Simulation summary

the reaction CHCHCH* → C2H2* + CH* on Co/Si-terminated CoSi2(110) was studied in r2SCAN+rVV10//rev-vdW-DF2 (remark: not checked against measurements), where its reaction energy with each species adsorbed separately equals 0.64 eV.
Within r2SCAN+rVV10, a 4-atom Pd cluster on Si(111), with one CH3 on each top Si atom (lowest flat-lying form) (remark: an atom lies within the surface; the lowest form lies wholly beneath the top layer; the flat form isn't level) is found to have a shortest Pd-Pd distance in the cluster of 2.85 Å, a shortest bond length to surface Si of 2.36 Å and a cluster/support interaction energy with the isolated cluster kept at its adsorbed geometry (positive for attraction) of 10.83 eV.
Within r2SCAN + T-matrix and Boltzmann transport, a vacancy on O's site in ZnInGaO4 (space group R3m) (ordered model, (3 Ga + 1 Zn)-coordinated O site, neutral, 1e20 defects/cm³) (remark: this method missed its lab check; the real, disordered material conducts heat much less well; a lower structure may have been missed; this charge state may not be the stable one) is found to have an avg. phonon-defect relaxation rate 1/τ_def (f = 0.5 THz) of 0.012 ns⁻¹, an avg. phonon-defect relaxation rate 1/τ_def (f = 1 THz) of 0.20 ns⁻¹, an avg. phonon-defect relaxation rate 1/τ_def (f = 1.5 THz) of 1.1 ns⁻¹ and an avg. phonon-defect relaxation rate 1/τ_def (f = 2 THz) of 5.2 ns⁻¹.
Within r2SCAN on r2SCAN+rVV10 geometries, a surface O atom (bonded to 2 Hf, and to Al of the adsorbate; 0.7 Å below the adsorbate-free surface's top heavy atom) beside the adsorbed product of the step O-AlMeCl* + H2O → O-AlCl(OH)* + CH4 (earlier: AlMe2Cl monomer binds at O-H and loses Me as CH4) on monoclinic HfO2(-111) hydroxylated to 2.3 bridged and 2.3 terminal OH groups/nm² (coverage 0.76 per nm²) (remark: the product may have lower forms) is found to have a net Bader charge of the oxygen atom in the ground state of -1.43 e and a Bader charge of O with the core hole (hole charge included) of -0.83 e.
Randomly placed Ta atoms on Sc sites in Al3Sc (space group Pm-3m) (2.9 per 100 lattice sites, or 12% of the Sc sites) was studied in GGA-PBEsol, where its shortest Ta–Ta distance equals 4.09 Å, its smallest separation between any tantalum atom and its nearest scandium neighbour equals 3.99 Å, its smallest separation between any tantalum atom and its nearest aluminum neighbour equals 2.80 Å, its shortest Sc–Sc distance equals 4.01 Å, its smallest separation between any scandium atom and its nearest aluminum neighbour equals 2.85 Å and its shortest Al–Al distance equals 2.78 Å.
Within binary-encounter-Bethe (BEB) theory on G0W0 levels//ωB97X-D3(BJ), gaseous Hf(vinyl)4 (name: tetravinylhafnium) (remark: not checked against measurements) is found to have a total ionization cross section at an incident electron energy of 10 eV of 0.160 Å², a total ionization cross section at an incident electron energy of 12 eV of 2.24 Å², a total ionization cross section at an incident electron energy of 15 eV of 5.69 Å², a total ionization cross section at an incident electron energy of 20 eV of 11.7 Å², a total ionization cross section at an incident electron energy of 30 eV of 19.9 Å² and a total ionization cross section at an incident electron energy of 50 eV of 26.0 Å².
Within DD-r2SCAN, Fe on Ga's site next to Li on Ga's site in beta-Ga2O3 (space group C2/m) (in its lowest form at each charge) (remark: the supercell may bias an open shell's anisotropy; not checked against measurements) is found to have a ∂E^f/∂ε_biax, (001) plane, tensile ε > 0, q = -2, EF = VBM of -95 meV/% and a ∂E_form/∂ε for [100] uniaxial loading with free lateral relaxation, tensile strain positive, charge -2, Fermi energy at the VBM of -17 meV/%.
A platinum-for-zirconium substitution (PtZr) in monoclinic ZrO2 (space group P21/c, No. 14) (charge -3, spin 1/2, about C1 symmetry, nucleus: Zr with 7 O at 2.08 to 2.31 Å and 1 Pt at 2.79 Å, 2.79 Å from the atom with the most spin) was studied in PBEsol on HSE06 geometries (remark: hardly checked against measurements for such a metal; this charge is never the stable one; the isotropic part is numerically unsure by about 3 MHz; the isotropic part lacks core polarization), where its ⁹¹Zr isotropic hyperfine coupling constant equals 1.11 MHz.
Within r²SCAN, a Ga atom (bonded to 4 O; 3.88 Å from the defect) at interstitial H (charge +1; as a hydroxyl; nearest metals Ga at 2.3 Å, Ga at 2.4 Å, Zn at 2.5 Å, Zn at 2.9 Å and Ga at 3.1 Å) in amorphous In-Ga-Zn oxide (In:Ga:Zn = 1:3:2) (remark: not checked against measurements; a learned potential made the glass; includes a lasting rearrangement of the glass; without the cell's charged background, about 0.2 eV higher per unit of positive charge; with the core hole its sign may differ) is found to have an initial-state contribution to the Ga 1s binding energy shift from the average over Ga atoms in the defect-free film of -0.11 eV and a Ga 1s binding energy shift in the initial-state approximation, relative to the same atom without the defect of -0.02 eV.
Within r2SCAN+rVV10 + harmonic transition-state theory on rescaled r2SCAN geometries and vibrations, S_i migration in C1 Mo2 (space group Pbcn, No. 60) (at rest S takes a site of C and pushes that atom out, in the fastest direction, along [001], under 1 bar of S2, as if the solution stayed dilute and no compound formed) (remark: not checked against measurements; the lowest interstitial has a host atom off its site, which may take a high barrier to reach; in the undisturbed crystal it would dissolve less, bind to vacancies more strongly and perhaps move faster; one saddle of the network is mostly a move of host atoms, with an assumed prefactor; reaching this path from the most stable site may cost more) is found to have a log₁₀[Φ/(atoms m⁻¹ s⁻¹)] at 100 °C of -29.1, a log₁₀[Φ/(atoms m⁻¹ s⁻¹)] at 400 °C of -8.5 and a log₁₀[Φ/(atoms m⁻¹ s⁻¹)] at 800 °C of 1.1.
Within r²SCAN, the bismuth-fluorine pair (Bi_Ge–F_i) in Ge (at the measured lattice, charge 0, C3v symmetry, atom: the defect's F, with 1 Ge as neighbours) (remark: the cell may be too small; may depend on the cell's size and k-points) is found to have an on-site force constant along the stiffest axis (all other atoms fixed) of 8.26 eV/Å², an on-site force constant along the intermediate principal axis (all other atoms fixed) of 3.80 eV/Å² and a self-force constant along the softest principal axis with the rest of the lattice frozen of 3.79 eV/Å².
Within r2SCAN molecular dynamics, the recoil ejection of O from the surface of initially bare cubic TaN(100), then modified (N replaced by O: 5.2 per nm²) (kick along the outward normal to the O atom, which has 2 O-Ta bonds to the surface and is outermost, 0.77 nm² cell at 0 K, one trajectory after a recoil of 9.127 eV) is found to have an E_kin,⊥ of the O atom at 5.32 fs of 7.17 eV, an E_kin,⊥ of the O atom at 11.77 fs of 4.14 eV, an E_kin,⊥ of the O atom at 20.36 fs of 2.32 eV, an E_kin,⊥ of the O atom at 29.19 fs of 1.58 eV, an E_kin,⊥ of the O atom at 43.96 fs of 1.02 eV and an E_kin,⊥ of the O atom at 58.46 fs of 0.79 eV.
gaseous PbI3 (name: lead triiodide) was studied in binary-encounter-Bethe (BEB) theory on Hartree-Fock orbitals with an ωB97M-V threshold (remark: this method missed its lab check; too low, as an outer core shell is left out), where its maximum total ionisation cross section by electron impact equals 19.5 Å².
A Ga atom (bonded to 4 O; 3.61 Å from the defect) at interstitial H (charge +1; as a hydroxyl; nearest metals Ga at 2.4 Å, Zn at 2.6 Å, Ga at 2.6 Å, Zn at 3.1 Å and Ga at 3.1 Å) in a-GaZnO (Ga:Zn = 5:1) was studied in r²SCAN (remark: not checked against measurements; a learned potential made the glass; includes a lasting rearrangement of the glass; without the cell's charged background, about 0.2 eV higher per unit of positive charge; with the core hole its sign may differ), where its initial-state contribution to the Ga 1s binding energy shift from the average over Ga atoms in the defect-free film equals 0.00 eV and its Ga 1s binding energy shift in the initial-state approximation, relative to the same atom without the defect equals 0.02 eV.
Within PBEsol on HSE06 geometries, the silver-indium pair (AgZn–InZn) in O1 Zn1 (charge +1, spin 1/2, about C1 symmetry, nucleus: O with 3 Zn at 1.93 to 1.99 Å and 1 Ag at 2.07 Å, 2.07 Å from the atom with the most spin) is found to have an isotropic hyperfine interaction with the oxygen-17 nucleus of -10.2 MHz, an A_dip(¹⁷O) (A∥ = A_iso + 2A_dip) of -21.2 MHz, an oxygen-17 quadrupole coupling constant (QCC) of -1.59 MHz and a spin-up minus spin-down electron count in the atom's Voronoi cell of 0.133 electrons.
AlCl3* dissociation into AlCl2* and Cl* on Al-terminated Al3Ti(110) with 17.9 preadsorbed Ti atoms per nm² (1.4 nm² cell) was studied in harmonic transition-state theory on RPBE//rev-vdW-DF2 (remark: the surface itself rearranges; the program warned about an electronic state; may be too fast, as any rise to the separated fragments isn't counted), where its log10 of the reaction probability per incident gas molecule at 300 °C equals 0.0.
Within r²SCAN, an In atom (bonded to 5 O; 2.48 Å from the defect) at an O vacancy holding one H (charge -1; as H on metal; the missing O was bonded to 4 In; nearest metals In at 1.7 Å, In at 2.4 Å, In at 2.4 Å, In at 2.8 Å and Zn at 3.4 Å) in amorphous In-Zn oxide (In:Zn = 5:1) (remark: such values missed their lab check, which had only other elements; a learned potential made the glass; metals trap two of the electrons, and in HSE06 such forms are almost never as stable as charge +1) is found to have a ¹¹⁵In quadrupolar coupling constant C_Q of 173 MHz and a quadrupole asymmetry parameter η of 0.39.
Within r2SCAN+rVV10, Sn(NMe2)4 adsorbed on bare hexagonal La2O3(0001) (coverage 0.83 per nm², intact) is found to have a length of the shortest adsorbate-to-surface N-La bond of 2.75 Å, a length of the shortest adsorbate-to-surface Sn-O bond of 2.13 Å, a largest adsorption-induced change in Sn-N bond length of 0.108 Å, a largest adsorption-induced change in C-N bond length of 0.017 Å and a largest adsorption-induced change in C-H bond length of -0.013 Å.
the (101) surface of α-cristobalite SiO2 with 4.9 single silanols per nm², after replacing 1.2 OH per nm² with Cl (1.63 nm² cell) was studied in HSE06//r2SCAN+rVV10, where its E_vac(modified) − E_vac(unmodified), each relative to the potential deep in the slab equals 0.17 eV.
The band of the symmetric C-H stretch of CH2 bonded to C and Ru (2 modes per cell) at the reacting site after the step Ru(dmbd)(CO)3 → Ru(dmbd)(CO)2* + CO* (dmbd = 2,3-dimethylbutadiene) on W(110) (clean) (1.1 nm² cell) was studied in rev-vdW-DF2 (remark: the product may have lower forms), where its average interatomic distance in the bonds that stretch equals 1.093 Å.
an interstitial O2 molecule in amorphous In-Ga-Zn oxide (In:Ga:Zn = 4:1:1) (mean over sites beside voids) was studied in HSE06 + transition-state theory with r2SCAN prefactors (remark: a learned potential made the glass; not checked against measurements; it may sooner change its charge at most sites; a lower hop is often missed; one hop doesn't show how mobile it is), where its log10 of the hop frequency (s⁻¹) of O2 over its lowest migration barrier at 100 °C, q = 0 equals -11.5, its log10 of the hop frequency (s⁻¹) of O2 over its lowest migration barrier at 250 °C, q = 0 equals -4.8 and its log10 of the hop frequency (s⁻¹) of O2 over its lowest migration barrier at 400 °C, q = 0 equals -1.1.
a free-standing (101) film of 6 cation layers cut from tetragonal (P42/nmc) HfO2 (indexed on a 3.6 × 3.6 × 5.2 Å cell, with 2 H2O taken up on each face, doped with 1 Si for Hf per 45 Å² cell, dopants in the outermost cation layer at the face with the lower vacuum level before doping) was studied in one-shot HSE06 on r2SCAN+rVV10 orbitals and geometries (remark: not checked against measurements; includes the doped film's leaving its phase; sensitive to the arrangement of H; the k-mesh can miss a band edge), where its IE at the face with the higher vacuum level in the undoped film equals 7.72 eV, its IP (face with the lower vacuum level prior to doping) equals 5.99 eV, its χ, face with the higher vacuum level pre-doping equals 2.94 eV, its χ, face with the lower vacuum level pre-doping equals 1.21 eV and its calculated E_gap (counting any surface states) equals 4.8 eV.
N replacing O near the interface between an Al2O3 overlayer and GaN(0001) (1.1 Å into the amorphous Al2O3 from interface 1, the Ga face, (0001), of GaN against Al2O3, at a site bonded to 2 Al + 1 Ga) was studied in TASK (remark: one site in one model; includes a wider rearrangement of the stack; not converged with the cell's size; the same calculation in HSE06 missed its lab check), where its effective electron correlation energy, U_eff, of the defect in charge state +4 equals 0.81 eV.
a single Mo atom adsorbed on the Au(111) surface at a biaxial tensile strain of 1.5% was studied in transition-state theory on RPBE with r2SCAN+rVV10's prefactor (remark: not checked against measurements; the prefactor is assumed, and may be tenfold off), where its exchange rate per path with a surface atom at 25 °C equals 2e+08 s⁻¹, its exchange rate per path with a surface atom at 100 °C equals 1.2e+09 s⁻¹, its exchange rate per path with a surface atom at 250 °C equals 1e+10 s⁻¹ and its exchange rate per path with a surface atom at 400 °C equals 3.3e+10 s⁻¹.